triclinic C2H12FeN10O6 (P-1) | r2SCAN+rVV10 | slope of ln(magnetic moment) vs. ln(volume) -0.28 | bulk modulus 17.6 GPa
tetragonal Pt2CoZr (P4/mmm) | r²SCAN | slope of ln(magnetic moment) vs. ln(volume) 1.69 | bulk modulus 207 GPa